Compound & Case & Theory & Remark & Initial-state average ICOHP of the back bonds to Ru left unbroken, for surface Ru that gains 2 added F neighbours [eV] & Mean ICOHP of the intact Ru–Ru back bonds after modification, for surface Ru bonded to 2 added F [eV] \\
\hline
clean Ru(10-10) surface after uptake of 8.7 F atoms/nm² & 0.92 nm² cell & r2SCAN+rVV10 & from a provisional projection; its electronic state is in doubt; r2SCAN+rVV10's magnetism here may be an artefact & -1.64 & -1.45 \\